Calculations on a substitutional As impurity at the Mg site (As_Mg) in periclase (MgO) (charge state +3) with PBEsol yield an onsite force constant Φii of the arsenic atom along any direction of 33.9 eV/Å². With PBEsol, we obtain for As on Al's site in zinc-blende AlP (F-43m) (neutral) (remark: from a small supercell, whose images affect the defect strongly) an onsite force constant Φii of the arsenic atom along any direction of 9.0 eV/Å². Calculations on a substitutional As impurity at the C site (As_C) in 3C-SiC (charge state +1) with r²SCAN yield an onsite force constant Φii of the arsenic atom along any direction of 26.9 eV/Å². With HSE06, we obtain for the As interstitial (As_i) in Si-I (charge state +1) (remark: from a small supercell, whose images affect the defect strongly) an on-site force constant of As along the softest direction of 5.0 eV/Å², an intermediate principal value of the onsite force-constant tensor Φii of the arsenic atom of 9.9 eV/Å² and an on-site force constant of As along the stiffest direction of 15.9 eV/Å². With HSE06, we obtain for a substitutional As impurity at the O site (As_O) in bixbyite In2O3 (No. 206) (defect charge +1, As relaxes away from the ideal site) an on-site force constant of As along the softest direction of 9.8 eV/Å², an intermediate principal value of the onsite force-constant tensor Φii of the arsenic atom of 18.0 eV/Å² and an on-site force constant of As along the stiffest direction of 25.1 eV/Å². With PBEsol, we obtain for As on Sb's site in AlSb (F-43m) (neutral) an onsite force constant Φii of the arsenic atom along any direction of 8.7 eV/Å². With PBEsol, we obtain for a substitutional As impurity at the O site (As_O) in alpha-Al2O3 (charge state -1) an on-site force constant of As along the softest direction of 11.9 eV/Å², an intermediate principal value of the onsite force-constant tensor Φii of the arsenic atom of 32.0 eV/Å² and an on-site force constant of As along the stiffest direction of 44.6 eV/Å². With HSE06, we obtain for cubic BAs an onsite force constant Φii of the arsenic atom along any direction of 21.1 eV/Å². Calculations on As on O's site in β-Ga2O3 (C2/m) (threefold (two tetrahedral Ga neighbors) O site, charge +1) with PBEsol yield an on-site force constant of As along the softest direction of 15.1 eV/Å², an intermediate principal value of the onsite force-constant tensor Φii of the arsenic atom of 20.7 eV/Å² and an on-site force constant of As along the stiffest direction of 24.9 eV/Å². With HSE06, we obtain for zinc-blende GaAs (No. 216) an onsite force constant Φii of the arsenic atom along any direction of 11.9 eV/Å². Calculations on As on Ge's site in rutile GeO2 (P42/mnm) (charge +1) with HSE06 yield an on-site force constant of As along the softest direction of 29.2 eV/Å², an intermediate principal value of the onsite force-constant tensor Φii of the arsenic atom of 33.3 eV/Å² and an on-site force constant of As along the stiffest direction of 46.8 eV/Å². Calculations on a substitutional As impurity at the N site (As_N) in beta-Si3N4 (No. 176) (N Wyckoff site 6h, neutral charge state, As displaced from the site on relaxation) with HSE06 (remark: its small supercell probably lowers the symmetry) yield an on-site force constant of As along the softest direction of 9.9 eV/Å², an intermediate principal value of the onsite force-constant tensor Φii of the arsenic atom of 23.2 eV/Å² and an on-site force constant of As along the stiffest direction of 34.9 eV/Å². Calculations on a substitutional As impurity at the B site (As_B) in c-BN (+1 charge state with 1 unpaired e⁻) with PBEsol (remark: from a small supercell, whose images affect the defect strongly) yield an on-site force constant of As along the softest direction of 30.7 eV/Å², an intermediate principal value of the onsite force-constant tensor Φii of the arsenic atom of 45.0 eV/Å² and an on-site force constant of As along the stiffest direction of 45.0 eV/Å².